Computed values

The (010) facet of La3PSe2 [C2/m, #12] (film thickness 12.7 Å) was studied in DFT (PBEsol), where its workfunction equals 2.68 eV.
Within DFT (PBEsol), a (110) film of zirconium ruthenium oxide (Zr3RuO) (approximately 9 Å thick, indexed in the unit cell of the ordered structure) is found to have a workfunction of 3.32 eV.
Within DFT (r2SCAN), the (110) facet of intermetallic Ti3Cu [P4/mmm, #123] (film thickness 4.0 Å) is found to have a workfunction of 4.09 eV.
A (10-10) film of intermetallic Sc2Co3Al (approximately 9 Å thick, indexed in the ordered unit cell, with Fe on the outermost Co sites) was studied in DFT (PBEsol), where its workfunction equals 3.43 eV.
Within r2SCAN+SOC, the (110) facet of intermetallic Sc5Ru4Rh [P4/mmm, #123] (film thickness 6.7 Å) is found to have a workfunction of 4.24 eV.
Within DFT (r2SCAN), a sheet of Hf2PSe2 [R-3m, #166] (1-layer) (remark: doubtful) is found to have a workfunction of 5.19 eV.
Within hybrid DFT (HSE06), the (100) surface of CoPdP [P4/nmm] (8.9 Å film) is found to have a workfunction of 4.88 eV.
The (10-11) facet of platinum palladium germanide (Pt2PdGe4) [R-3m, #166] (film thickness 10.2 Å) was studied in r2SCAN+SOC, where its workfunction equals 4.76 eV.
The (100) facet of intermetallic FeIrPt6 [I4/mmm, #139] (film thickness 3.9 Å) was studied in DFT (r2SCAN), where its workfunction equals 5.49 eV.
A (11-20) film of intermetallic Ni2Ga2Al (approximately 8 Å thick, indexed in the ordered unit cell, with Sn on the outermost Al sites) was studied in DFT (PBEsol), where its workfunction equals 4.68 eV.
Within rev-vdW-DF2, the (11-20) facet of V2CSn MAX phase (film thickness 6.2 Å) is found to have a workfunction of 4.12 eV.
The (100) facet of Cs2NbCl4I2 [I4/mmm, #139] (film thickness 11.6 Å) was studied in DFT (r2SCAN), where its workfunction equals 4.32 eV.
The (100) facet of intermetallic Ti3Pd7 [C2/m, #12] (film thickness 13.7 Å) was studied in DFT (r2SCAN), where its workfunction equals 3.55 eV.
Within DFT (PBEsol), the (100) surface of BaCa2Au2 [I4/mmm] (7.2 Å film) is found to have a workfunction of 2.82 eV.
Within HSEsol, a (100) film of intermetallic SrPd2InSn (approximately 9 Å thick, indexed in the ordered unit cell, with Pb on the outermost Sn sites) is found to have a workfunction of 3.73 eV.
Within BEEF-vdW, the (101) facet of intermetallic Ni4CuAl5 [P4/mmm, #123] (film thickness 8.5 Å) is found to have a workfunction of 4.60 eV.
Within DFT (PBEsol), the (100) surface of Sc2ZnAl2 [P4/mbm] (13.1 Å film) is found to have a workfunction of 3.55 eV.
A (110) film of intermetallic V2MoMn (approximately 8 Å thick, with Fe on the outermost Mn sites) was studied in DFT (PBEsol), where its workfunction equals 4.74 eV.
The (110) facet of intermetallic HfZrMoIr [F-43m, #216] (film thickness 11.5 Å) was studied in hybrid DFT (HSE06), where its workfunction equals 4.10 eV.
The (001) surface of TaCuGe [Pnma] (7.4 Å film) was studied in DFT (r2SCAN), where its workfunction equals 4.27 eV.
Within DFT (PBEsol), the (10-11) facet of intermetallic Ni4Zn [R-3m, #166] (film thickness 4.3 Å) (remark: doubtful: the cells may differ in a second way, such as a distortion that only some of them made, so their differences needn't come from the stated change) is found to have a workfunction of 4.87 eV.
Within DFT (r2SCAN), the (100) facet of intermetallic Fe4Ni5 [I4/mmm, #139] (film thickness 11.3 Å) is found to have a workfunction of 4.21 eV.
Within DFT (r2SCAN), the (010) surface of Ni5Si [Cmmm] (10.2 Å film) (remark: doubtful) is found to have a workfunction of 4.86 eV.
The (10-11) surface of Ta6Ru7 [R-3m] (8.7 Å film) was studied in DFT (r2SCAN), where its workfunction equals 4.11 eV.